Calculated properties

formula	symmetry	case	theory	result
rhombohedral Al4 Cu1 Ir2	R3̄m, #166	neutral Cu vacancy defect, under copper-rich conditions	DFT (r2SCAN)	formation energy before relaxation 0.90 eV; change in total magnetic moment 0.0 μ_B
Ba2LaNb0.25Bi0.75O6	C2/m	random alloy	DFT (r2SCAN)	volume 16.8 Å^3/atom